r²SCAN with HSE06 band edges predicts that an Al substitutional on Zn in trirutile zinc tantalate (growth conditions giving the lowest defect formation energy) has a formation energy with Fermi level at valence band top (charge 0) of 0.87 eV.